{"formula": "RbKP6", "sg": "P4/mcc", "xc": "DFT-HSE06", "total energy with respect to the I422-ordered phase [meV/atom]": -1.381}